Computed values

neutral Lu atom interacting with a second neutral Lu atom in vacuum, lowest-energy state found, separate α and β spatial orbitals
functional: scalar-relativistic r2SCAN
mean-square total spin ⟨S²⟩ at a distance of 0.9 Å: 0.00
mean-square total spin ⟨S²⟩ at a distance of 1 Å: 0.00
mean-square total spin ⟨S²⟩ at a distance of 1.1 Å: 0.00
mean-square total spin ⟨S²⟩ at a distance of 1.2 Å: 2.01
mean-square total spin ⟨S²⟩ at a distance of 1.3 Å: 6.01
mean-square total spin ⟨S²⟩ at a distance of 1.4 Å: 6.01